formula & symmetry & method & remark & longitudinal speed of sound in a polycrystal [km/s] & transverse speed of sound in a polycrystal [km/s] & elastic Debye temperature [K] \\
\hline
ScRuRhGa & F-43m & PET-OMat-S (machine-learned potential) & - & 5.384 & 2.804 & 377.4 \\
V5Ru & Cmmm & PBEsol & - & 6.449 & 2.970 & 424.8 \\
MgTiPtCu & F-43m & PET-OMat-S (machine-learned potential) & - & 4.524 & 2.182 & 293.9 \\
RuSn & Pm-3m & PET-OMAD-S (machine-learned potential) & - & 4.919 & 2.547 & 334.9 \\
Ag7Pt & Fm-3m & PET-OMAD-S (machine-learned potential) & - & 4.013 & 1.950 & 257.1 \\
ScAlRu2 & Fm-3m & LDA & - & 6.121 & 3.128 & 431.0 \\
TaTiSi & Fmmm & PBEsol & - & 6.199 & 3.668 & 485.4 \\
TaNbWMo3 & Pm & PBEsol & doubtful: it relaxed to a cell whose proportions differ from the given one's by over 8% & 5.638 & 2.950 & 389.6 \\
Gd3ScC & Pm-3m & MACE-MPA-0 (machine-learned potential) & - & 3.833 & 2.211 & 248.6 \\
Ti6PdAu & Pm-3 & PET-OMAD-S (machine-learned potential) & - & 5.325 & 2.886 & 382.3 \\
Ba2Ca4Sr3Mg3 & C2/m & PBEsol & - & 3.356 & 1.953 & 187.1 \\
Al2Ga2PAsSb2 & Amm2 & SevenNet-0 (machine-learned potential) & - & 4.317 & 2.156 & 243.8 \\
PdSi2 & Fm-3m & PET-OMAD-S (machine-learned potential) & - & 5.000 & 0.985 & 133.4 \\
Sr2H3F & Pn-3m & PBEsol & - & 4.992 & 2.903 & 379.9 \\
half-Heusler ScPdBi & - & r²SCAN & - & 4.142 & 2.156 & 253.8 \\
BaZnGa & C2/m & PBEsol & - & 3.058 & 1.688 & 193.1 \\
BaCaIrAgN & Imma & PBEsol & - & 4.047 & 2.218 & 264.3 \\
Hf3ZrO & Pm-3m & MACE-MPA-0 (machine-learned potential) & - & 4.050 & 2.112 & 268.3 \\
Ga2AlSb2As & Imm2 & PBEsol & - & 4.523 & 2.588 & 287.0 \\
Hf2Zr4Ga3N3 & P1 & PBEsol & - & 5.835 & 3.436 & 454.0 \\
Ta2NbW3C4 & Pm & r²SCAN & - & 5.926 & 3.134 & 453.9 \\
ScPdAs & F-43m & SevenNet-l3i5+D3(BJ) (machine-learned potential) & - & 4.790 & 1.575 & 199.6 \\
ZrTi3Ag2Cu2 & I4mm & PBEsol & - & 5.260 & 2.729 & 361.6 \\
InGa3Al2P6 & Pmm2 & PBEsol & - & 6.221 & 3.526 & 422.8 \\